Computed values

* ZrNbAl6 (space group C2/m): PBEsol formation energy -0.45 eV/atom